r2SCAN+rVV10 run on monoclinic C₁₀H₁₄N₂O₈P₂Zn₂(102̄) surface in P2₁/c, top layer H (out of ZnH), then C (out of CPO), N, H, C and H and, on the other side, top layer H, then O, PO (out of CPO), Zn (out of ZnH) and 2 O finished: mean surface energy = 0.34 J/m², mean tensile surface stress averaged over directions = 0.0 N/m
r2SCAN meta-GGA run on bulk 2H-tungsten diselenide, diffusion of interstitial Ni, q=0 finished: migration barrier (within the (0 0 1) plane) = 1.21 eV, upper bound on the migration barrier (in all three dimensions) = 2.80 eV
r2SCAN meta-GGA run on monoclinic Cd₅ZnO₆(101̄) surface in C2/m, top layer O, then Cd₅ZnO₄ finished: tensile surface stress averaged over directions = 2.6 N/m
PBE0 run on zircon (ZrSiO₄), complex of a F-for-O substitution and an Y-for-Zr substitution (remark: the host may rearrange around F_O–Y_Zr(-2)) finished: transition level above valence band (0/-2) = 6.15 eV
r2SCAN meta-GGA run on hexagonal La₃AgSiS₇(101̄0) surface in P6₃, top layer a half-occupied layer of Ag, then S finished: filled surface states above valence top = 0.11 eV, tensile surface stress averaged over directions = 1.1 N/m
r2SCAN meta-GGA run on luzonite Ga₀.₇₅Al₀.₂₅As finished: volume = 22.8 Å³/atom
r2SCAN meta-GGA run on tetragonal Pd₅InSe(101) surface in P4/mmm, top layer Pd, then Pd and Pd finished: work function = 4.23 eV
HSE06 hybrid DFT run on α-Al2O3 in R-3c, C on Al's site next to F on O's site (remark: C_Al–F_O can rearrange into a lower defect) finished: transition level above valence band (+3/+2) = 0.23 eV, transition level below conduction band (+3/+2) = 7.87 eV, transition level above valence band (+2/+1) = 4.38 eV, transition level below conduction band (+2/+1) = 3.73 eV, transition level above valence band (+1/0) = 4.72 eV, transition level below conduction band (+1/0) = 3.38 eV
r2SCAN meta-GGA run on trigonal Yb₂O₂Se (ytterbium oxyselenide) in P3̄m1, (101̄0) slab, top layer a half-occupied layer of Se, then YbO finished: moment within spheres of topmost atoms (Yb) = 0.79 μB
r2SCAN with HSE06 band edges run on tetragonal Sn₃O₄ (tritin tetroxide) in P4₂/mbc, N-for-O substitution, site 8h at 0.1 0.62 0 (remark: further charges may be stable) finished: unpaired electrons (charge 0) = 1, unpaired electrons (charge -1) = 0.00
DD-RSH-CAM run on monoclinic Ba₂Hf₃O₈ in C2/m, O vacancy defect, site 8j at 0.09 0.22 0.89 finished: transition level above valence band (-1/-2) = 7.10 eV, transition level below conduction band (-1/-2) = 0.16 eV
r2SCAN with HSE06 band edges run on monoclinic Mg₂Pt₃O₈ in C2/m, Al-for-Mg substitution finished: unpaired electrons (charge +1) = 0.00, unpaired electrons (charge 0) = 1, unpaired electrons (charge -1) = 0.00
r2SCAN meta-GGA run on hcp cobalt in P6₃/mmc finished: magnetisation = 1.92 T, spin polarisation at Fermi level = -68 %; vs observed: saturation magnetisation 1.76 T (hcp, 298 K)
HSE06 hybrid DFT run on Mg3CdTe4 in P-4m2, interstitial Te (remark: further charges may be stable) finished: transition level above valence band (+2/0) = 0.38 eV, transition level below conduction band (+2/0) = 2.40 eV
r2SCAN+U run on Fe(SO4)F in C2/c finished: volume = 11.9 Å³/atom
r2SCAN meta-GGA run on zinc-blende InP in F-43m, O on P's site next to a vacancy of In (remark: O_P–v_In(+2) can rearrange into a lower defect; O_P–v_In can rearrange into a lower defect; the host may rearrange around O_P–v_In(+2)) finished: metastable transition level above valence band (+2/+1) = -0.30 eV
HSE06 hybrid DFT run on orthorhombic Na₃VOS₃(010) surface in Cmc2₁, top layer Na₃S₃, then VO, from the bulk band edges finished: electron affinity = 3.09 eV
HSE06 hybrid DFT run on rhombohedral Y₃ScO₆ in R3̄, Mg-for-Y substitution (remark: further charges may be stable) finished: transition level above valence band (+1/-1) = 1.14 eV, transition level below conduction band (+1/-1) = 5.04 eV
RPA+ on HSE06's orbitals run on rhombohedral lanthanum aluminate, diffusion of interstitial H, q=-1 (remark: this method missed its lab check) finished: migration barrier (within the (0 0 1) plane) = 1.17 eV
r2SCAN meta-GGA run on NH4BPO4F in P213, (110) surface, ending in H over H, half a plane of N2O2, 3 H and NH2BPO2F finished: filled surface states above valence top = 1.07 eV, tensile surface stress averaged over directions = -0.1 N/m
r2SCAN meta-GGA run on trigonal MgInGaF₆(112̄0) surface in P312, top layer F, then F and F finished: outer atoms move out from slab middle (F) = 0.00 Å
r2SCAN meta-GGA run on VFe4AlSi2 in R-3m, (0001) surface, ending in Al over Fe, from the bulk band edges finished: ionization energy = 4.63 eV
r2SCAN with HSE06 band edges run on CaZnO2 in Pna21, Ca vacancy finished: unpaired electrons (charge +3) = 1, unpaired electrons (charge +1) = 1, unpaired electrons (charge 0) = 0.00, unpaired electrons (charge -1) = 1, unpaired electrons (charge -2) = 0.00
r2SCAN with HSE06 band edges run on monoclinic Ca₃Ge₂As₄ in P2₁/c, As vacancy defect, site 4e at 0.0 0.56 0.75, in the growth that favours it most (remark: further charges may be stable) finished: formation energy with Fermi level at valence band top (charge +1) = 0.61 eV, formation energy with Fermi level at valence band top (charge 0) = 1.79 eV
HSE06 hybrid DFT run on Mg2SnO4 in P4122, (100) surface, ending in half a plane of O over half a plane of Mg, half a plane of O and MgSn, from the bulk band edges finished: ionization energy = 7.51 eV
HSE06 hybrid DFT run on orthorhombic Rb₂PdSe₂(010) surface in Immm, top layer Se, then Rb₂Pd, from the bulk band edges finished: ionization energy = 5.43 eV
HSE06 hybrid DFT run on MgB2C2 in Cmce, (112) surface, ending in half a plane of B4C2 over C, from the bulk band edges finished: ionization energy = 5.24 eV
HSE06 hybrid DFT run on B4 zinc oxide, complex of a Ga-for-Zn substitution and an In-for-Zn substitution (remark: shallow levels aren't counted) finished: only stable charge = 2 e
r2SCAN on a learned potential's paths run on Cu2CoSiS4 in I-42m, Cu migration by the interstitial mechanism, charge: 1, path: the easiest that leads in all three directions finished: migration barrier in all three directions = 0.23 eV
DD-RSH-CAM run on wurtz-stannite Li₂CdSiS₄, S vacancy defect, site 4b at 0.22 0.83 0.88 (remark: further charges may be stable) finished: transition level above valence band (-1/-2) = 4.58 eV, transition level below conduction band (-1/-2) = 0.19 eV
r2SCAN meta-GGA run on monoclinic Ba₄InIr₃O₁₂(001) surface in C2/m, top layer O, then BaO₂ finished: work function = 4.33 eV
HSE06 hybrid DFT run on B20 ruthenium monosilicide, Al-for-Si substitution finished: transition level above valence band (0/-1) = 0.01 eV, transition level below conduction band (0/-1) = 0.75 eV